transition-state theory on ωB97M-V//r2SCAN+rVV10 predicts that H2O adsorbed on a full inhibitor layer of isopropanol (bound by iPrOH + OH* → C3H7O* + H2O; 5.0 per nm²) on amorphous HfO2 with 6.7×10¹⁴ OH/cm² (slab cell with a surface area of 1.19 nm²) (remark: r2SCAN+rVV10 missed its lab check on layers' densities and losses; one patch of a glass that a learned potential made) has an Arrhenius activation energy for molecular desorption (250 °C) of 0.70 eV, a common logarithm of k_des in s⁻¹ for the molecularly adsorbed species leaving intact at 150 °C of 8.3, a common logarithm of k_des in s⁻¹ for the molecularly adsorbed species leaving intact at 250 °C of 9.9, a common logarithm of k_des in s⁻¹ for the molecularly adsorbed species leaving intact at 350 °C of 11.0 and a common logarithm of k_des in s⁻¹ for the molecularly adsorbed species leaving intact at 450 °C of 11.7.